DFT results

A (100)-oriented surface of CuRuSr$_2$O$_6$ (I4/m) (slab thickness = 7.9 Å) was studied in MACE-MPA-0 (machine-learned potential), where its γ$_{surf}$ equals 0.68 J m⁻².

Within r2SCAN+SOC, a (11$\bar{2}$0)-oriented surface of Pd$_5$Pt (P$\bar{6}$m2) (slab thickness = 6.8 Å) (remark: doubtful: it includes the strain energy of another functional's geometry) is found to have a γ$_{surf}$ of 1.78 J m⁻².

A (100)-oriented surface of HgSe (Pmmn) (slab thickness = 6.5 Å) was studied in DFT (LDA) (remark: doubtful: it includes the strain energy of another functional's geometry), where its γ$_{surf}$ equals 0.30 J m⁻².

Within MACE-MPA-0 (machine-learned potential), the (11-20) surface of NaO (P63/mmc) (3.7 Å film) (remark: doubtful) is found to have a γ$_{surf}$ of 0.44 J m⁻².

A (010)-oriented surface of Al$_7$Ga$_2$W$_2$ (C2/m) (slab thickness = 8.1 Å) was studied in rMS-RPBEl (remark: doubtful: it includes the strain energy of another functional's geometry), where its γ$_{surf}$ equals 1.33 J m⁻².

A (010)-oriented surface of Ba$_2$N$_2$F (C2/c) (slab thickness = 6.2 Å) was studied in BLYP (remark: doubtful: it includes the strain energy of another functional's geometry), where its γ$_{surf}$ equals 0.55 J m⁻².

Within DFT (PBEsol), the (100) surface of HfMn4As2 (P42/mnm) (3.5 Å film) (remark: doubtful) is found to have a γ$_{surf}$ of 2.03 J m⁻².

Within DFT (PBEsol), a (010)-oriented surface of Mg$_3$S$_2$Se (Immm) (slab thickness = 10.6 Å) is found to have a γ$_{surf}$ of 0.45 J m⁻².

Within DFT (r2SCAN), a (110)-oriented surface of FeSrN$_2$ (P2$_1$/c) (slab thickness = 8.8 Å) is found to have a γ$_{surf}$ of 0.94 J m⁻².

Within HISS, a (100)-oriented surface of GaSc$_3$Y$_2$N$_6$ (C2/m) (slab thickness = 13.7 Å) (remark: doubtful: it includes the strain energy of another functional's geometry) is found to have a γ$_{surf}$ of 0.92 J m⁻².

Within PET-OMat-S (machine-learned potential), the (001) surface of NbRh (Pmma) (14.4 Å film) is found to have a γ$_{surf}$ of 2.05 J m⁻².

Within hybrid DFT (HSE06), a (001)-oriented surface of Y$_2$Ge$_3$ (Immm) (slab thickness = 4.2 Å) (remark: doubtful: it includes the strain energy of another functional's geometry) is found to have a γ$_{surf}$ of 1.81 J m⁻².